amorphous ZrO2, S dopant on a Zr site (S_Zr) / HSE06 (remark: this method missed its lab check; a learned potential made the glass; only 3 of 6 sites gave a value) / std. dev. over sites, vertical level vs. VBM, 0 → +1: 0.11 eV